First-principles data

Task: estimate the PBEsol result for KNaGe2As2 (11-20) in P3m1 (3.8 Å thin film).
Answer: calculated band gap 0.85 eV

Q: What does TPSS give for the Ta(As) defect in Cu3AsS4 in P-43m (1-in-4 replacement) (remark: doubtful: the average over energy may be far from the value at the Fermi level itself, and can even change the other way)?
A: The density of states within about 0.4 eV of the Fermi level is 0.366 states/eV per atom.

Q: What does MACE-MPA-0 (machine-learned potential) give for the (11-20) surface of cesium manganese bismuth chloride (CsMnBiCl6) in P312 (6.8 Å thin film)?
A: The surface energy is 0.10 J/m2.

Task: estimate the HSE06 result for beryllium telluride (BeTe) in F-43m.
Answer: lattice constant a 5.630 Å, density 5.085 g/cm³, mean distance to the nearest neighbour 2.438 Å and mean distance from Be to its 4 nearest neighbours 2.438 Å
In experiments on it, a = 5.63 Å (zincblende) and the density is 5.09 g/cm³ (zincblende, calculated (X-ray) density).

Q: What does PBEsol give for InGa4NAs4 (010) in Cm (3.9 Å thin film)?
A: The ionization potential is 5.39 eV.

Q: What does HSE06 give for intermetallic CoAuSn2 in P-3m1?
A: The bulk modulus is 116 GPa.

Q: What does r2SCAN give for intermetallic BaPt2In (11-20) in P6_3/mmc (11.6 Å thin film)?
A: The calculated band gap is 0.00 eV.

Q: What does LDA give for the Pt(Pd) defect (next to 4 Au and 8 Pd) in intermetallic Pd5Au2Cu in I4/mmm (1-in-20 replacement) (remark: doubtful: it includes the strain energy of another functional's geometry)?
A: The substitution energy is 0.00 eV.

Q: What does BEEF-vdW give for magnesium zinc vanadium oxide (MgZn3V2O8) in R-3m (remark: doubtful: it includes the strain energy of another functional's geometry)?
A: The energy of mixing from Mg2VO4 and Zn2VO4 in the Fd-3m structure is -3.680 meV/atom.

Q: What does TM give for intermetallic Co4Pt3Pd in P4/mmm?
A: The density of states within about 0.4 eV of the Fermi level is 0.979 states/eV per atom, the spin polarisation near the Fermi level is -59.97 % and the largest spin moment on one atom is 1.937 μB.

Task: estimate the PBEsol+D3(BJ) result for the (100) surface of In5GaSb6 in C2 (13.7 Å film).
Answer: ionization potential 4.43 eV

Task: estimate the HISS result for the (100) surface of strontium scandium bismuth sulfide (Sr2Sc2Bi2S) in I4/mmm (12.2 Å thin film).
Answer: density of states within about 0.2 eV of the Fermi level 0.523 states/eV per atom